## Nb-Bi compound NbBi (#51)
r2SCAN+rVV10 results
mean imaginary dielectric constant ε₂ due to interband transitions at wavelengths of 800 to 2500 nm: 30